Task: estimate the ωB97X-D3(BJ) result for the transition state of the gas-phase protolysis BBr2OCH3 + CH3OH → BBr(OCH3)2 + HBr (singlet path).
Answer: forming H–Br bond length 1.86 angstrom and Mayer bond order (MBO) of the H–Br bond being formed 0.40

Q: What does ωB97X-D3(BJ) give for the pre-reaction complex of the gas-phase protolysis Ta(NH2)Br4 + NH3 → Ta(NH2)2Br3 + HBr (calculated as a singlet)?
A: The H-Br bond distance (bond that forms during the reaction) is 2.80 angstrom and the Mayer bond order of the H–Br bond formed in the reaction is 0.00.

Task: estimate the ωB97X-D3(BJ) result for the transition state for protolytic elimination of HBr from TaBr5 + (CH3)2NNH2 to form Ta(CH3N(CH3)NH)Br4 in the gas phase (singlet-state reaction).
Answer: forming H–Br bond length 1.57 angstrom and Mayer bond order (MBO) of the H–Br bond being formed 0.67